adsorbed ClF3 on the clean p(2×2)-reconstructed Si0.5Ge0.5(100) surface with buckled dimers, coverage 0.82 per nm², reacted: split into Cl (on Ge) and 3 × F (on Si), 3 Cl-F bonds opened
functional: r2SCAN+rVV10
remark: this method missed its lab check; one random arrangement of the alloy
reactive adsorption energy E_ads vs. gas-phase adsorbate (more negative = stronger binding): -13.90 eV

Hf(NMe2)4 adsorbed on Ru(0001), with a quarter layer of O in hcp hollows (2×2), adsorbed without dissociation, 0.99/nm²
functional: RPA@PBEsol//r2SCAN+rVV10
remark: not checked against measurements
adsorption energy E_ads (negative = exothermic): -2.83 eV